{"compound": "m-ZrO2", "system": "Cl_O–Ge_Zr, charge 0, spin 1/2, on the O site with 3 Zr at a mean 2.09 Å, about C1 symmetry, nucleus: Cl with 1 Ge at 2.43 Å, 2 Zr at 2.44 to 2.53 Å and 2 O at 2.71 to 2.72 Å, part of the defect, 2.43 Å from the atom with the most spin", "method": "DD-PBE0 on HSE06 geometries", "remark": "this charge is never the stable one; the isotropic part lacks core polarization", "³⁵Cl isotropic hyperfine coupling constant [MHz]": 93.5, "A_aniso(³⁵Cl) (A∥ = A_iso + 2A_aniso) [MHz]": 13.2}